DFT results

compound & symmetry & functional & frequency of the highest polar LO mode [1/cm] \\
\hline
Ba3Al2P4 & Pnma & r²SCAN and r²SCAN+rVV10 & 439 \\
SrCrF5 & C2/c & r²SCAN+U and HSE06 & 692 \\
Na2Cd3(P2O7)2 & P-1 & r2SCAN & 1243 \\
BaAg2TiF8 & P2/m & r2SCAN & 644 \\
Sc2Se3 & Fddd & r2SCAN & 306 \\
CaTe2O5 & P2_1/c & r2SCAN & 796 \\
In4SiS4 & Cc & r²SCAN and r²SCAN+rVV10 & 523 \\
melilite-type Pr2Be2GeO7 & - & r2SCAN & 1005 \\
MnBPO & Pmc21 & r²SCAN+U and HSE06 & 1043 \\
Li4Ba3As4 & Immm & r2SCAN & 387 \\
Ba2TeSe & R-3m & r²SCAN and r²SCAN+rVV10 & 159 \\
BaAu2SnSe4 & C222_1 & r²SCAN and r²SCAN+rVV10 & 236 \\
AgGa5Se4S4 & P-42m & r2SCAN & 369 \\
Na2MoO3(SeO3) & P2_13 & r2SCAN & 925 \\
KBe2(BO3)F2 & R32 & r2SCAN & 1412 \\
MgZnCo4S8 & F-43m & r2SCAN & 431 \\